{"formula": "Ge(110), with one F on each top Ge atom", "case": "etch step (*Ge)GeF3 + *Ge-F → *Ge + *Ge + GeF4(g) (GeF4 leaving, with a neighbour's F; once the site has reacted with 2 F2), 1.36 nm² cell", "xc": "r2SCAN+rVV10", "remark": "its k-points omit Γ, so the gap may be too wide; may include the relief of strain in an etched pit; other bonds change too", "vacuum-aligned highest occupied level of the product slab, free of gaseous products [eV]": -7.25, "E_LUMO of the reacted slab (E_vac = 0, any gas product removed) [eV]": -5.85}